Computed values

r2SCAN+rVV10 gives a free-standing (011) film of 8 cation layers cut from polar orthorhombic (Pca21) Hf0.5Zr0.5O2 (polar axis c, Hf and Zr in alternate planes, with 2 × (F⁻ added on the positive face and O replaced by F on the negative face) per 37 Å² cell, faces named by its polarization as cut) (remark: not checked against measurements; the film left that phase as it relaxed, and what it became depends on the search) an excess stress per face along the cell's 5.25 Å edge (positive if tensile) of -2.51 N/m, an excess stress per face perpendicular to the cell's 5.25 Å edge (positive if tensile) of 2.03 N/m and a magnitude of the shear excess stress per face along the cell's 5.25 Å edge of 0.23 N/m.